First-principles data

Task: estimate the LDA result for Chevrel phase LuMo6S8 (-1.2% biaxial strain in the (0001) plane) (remark: doubtful).
Answer: N(E) within ~0.4 eV of EF 0.267 states/eV per atom

Task: estimate the r²SCAN result for LiAg3Ir2O6 (C2/m, #12) (-2% uniaxial strain along [010]).
Answer: N(E) within ~0.4 eV of EF 0.386 states/eV per atom, spin polarisation of the electronic states near the Fermi level -67.37 % and maximum atom-resolved spin moment 0.622 Bohr magnetons

Task: estimate the r²SCAN result for PbSiGe2 (Cm, #8) (P1 order with 50% unlike pairs).
Answer: N(E) within ~0.4 eV of EF 0.117 states/eV per atom and relative energy vs. Cm ordering 48.26 meV atom⁻¹

Q: What does LAK give for MoVSn2Se8 (Pm, #6) (+1.6% biaxial strain in the (001) plane)?
A: The N(E) within ~0.4 eV of EF is 0.348 states/eV per atom.

Task: estimate the PBEsol result for ordered Sn0.5Si0.25Ge0.25Se2 (P-1, #2) (at 4 GPa).
Answer: N(E) within ~0.4 eV of EF 0.285 states/eV per atom

Q: What does PBE give for CoNi2B3 (C2/m)?
A: The N(E) within ~0.4 eV of EF is 0.386 states/eV per atom and the relative energy vs. Amm2 ordering is -1.802 meV atom⁻¹.

Task: estimate the LDA+SOC result for In (R-3m, #166) (remark: doubtful).
Answer: N(E) within ~0.4 eV of EF 0.420 states/eV per atom

Q: What does PBE+D3(BJ) give for Hf3Ta2S2Se8 (Cm, #8) (+1% biaxial strain in the (010) plane)?
A: The N(E) within ~0.4 eV of EF is 0.316 states/eV per atom, the elastic strain energy is 1.215 meV atom⁻¹ and the mean in-plane stress σ∥ (positive = tensile) is 0.911 GPa.

Task: estimate the PBE result for Au2AgPb (P-6m2) (at 0.5 GPa) (remark: doubtful).
Answer: N(E) within ~0.4 eV of EF 0.354 states/eV per atom

Task: estimate the PBE+D3(BJ) result for NbW2MoS8 (P3m1, #156) (-2% biaxial strain in the (0001) plane).
Answer: N(E) within ~0.4 eV of EF 0.191 states/eV per atom, elastic strain energy 13.33 meV atom⁻¹ and mean in-plane stress σ∥ (positive = tensile) -6.079 GPa

Q: What does PBE+D3(BJ) give for Mo3ReS8 (Imm2, #44) (-0.5% biaxial strain in the (010) plane)?
A: The N(E) within ~0.4 eV of EF is 0.237 states/eV per atom, the elastic strain energy is 0.693 meV atom⁻¹ and the mean in-plane stress σ∥ (positive = tensile) is -1.156 GPa.

Task: estimate the LDA result for TaW2MoS8 (P-6m2) (remark: doubtful).
Answer: N(E) within ~0.4 eV of EF 0.172 states/eV per atom

Task: estimate the rSCAN result for MnFe2 (C2/m, #12) (remark: doubtful).
Answer: N(E) within ~0.4 eV of EF 0.858 states/eV per atom and maximum atom-resolved spin moment 2.258 Bohr magnetons

Task: estimate the PBE result for CoNi3Si4 (Pmc21) (+0.8% biaxial strain in the (001) plane).
Answer: N(E) within ~0.4 eV of EF 0.311 states/eV per atom, elastic strain energy 0.972 meV atom⁻¹ and mean in-plane stress σ∥ (positive = tensile) 1.643 GPa

Q: What does PBEsol give for CrTi4NbN6 (P-3m1, #164)?
A: The N(E) within ~0.4 eV of EF is 0.437 states/eV per atom, the spin polarisation of the electronic states near the Fermi level is 3.76 % and the maximum atom-resolved spin moment is 2.104 Bohr magnetons.

Task: estimate the optB86b-vdW result for W3NbS4Te4 (Pm, #6) (-1.2% biaxial strain in the (010) plane).
Answer: N(E) within ~0.4 eV of EF 0.347 states/eV per atom